Within PBEsol, the band of the Hf-O stretch of O bonded to Hf and three Mg (mixed with the Mg-O stretch of O bonded to Hf and three Mg; one mode per cell) at the reacting site after the step O-H* + Hf(NMe2)4 → O-Hf(NMe2)3* + HNMe2 on hydroxylated MgO(111), bridging OH density 13.1/nm² (0.9 nm² supercell) (remark: not checked against measurements; the product may have lower forms) is found to have an infrared intensity per cell for polarization perpendicular to the surface of 120 km/mol.